Computed values

rSCAN run on OSnSr3 (Pm-3m, cubic), in the unit cell of Ca3SnO finished: DOS within ~0.2 eV of EF = 0.028 states/eV per atom
DFT (PBE) run on NiAgSn2Al2 (P-6m2) finished: calculated band gap = 0.00 eV
MACE-MPA-0 (machine-learned potential) run on MnTa2V (P2/m, monoclinic), (001) in-plane biaxial strain of +2% finished: E_strained − E_unstrained = 11.31 meV/atom, average in-plane normal stress (+ tensile, − compressive) = 5.735 GPa
DFT (PBEsol) run on Cl6K3P (Fm-3m, cubic) finished: calculated minimum direct band gap = 2.917 eV
DFT-LDA run on CoFe2Ni (P4/mmm, tetragonal), uniaxial strain ε = +1% along [001] finished: a-axis length = 2.836 Å, cell length c = 5.264 Å, theoretical density = 8.991 g/cm³, average distance from each atom to its closest neighbor = 2.397 Å, shortest bond length from Fe to its first coordination sphere = 2.396 Å, longest Fe–neighbour distance in the first coordination sphere = 2.836 Å
DFT (PBEsol) run on In2GaAlO6 (P-6m2) finished: enthalpy of formation = -2.10 eV per atom
r2SCAN meta-GGA run on BC2GaNa2 (P-6m2, hexagonal) finished: DOS within ~0.2 eV of EF = 0.121 states/eV per atom
DFT (PBE) run on LaScBiAlO6 (R3) finished: mean atomic volume = 13.4 Å3/atom